Simulation summary

Compound & Space group & Functional & Calculated minimum vertical gap between the valence and conduction bands [eV] \\
\hline
SrMg2N2 & P-3m1 & hybrid DFT (HSE06) & 2.91 \\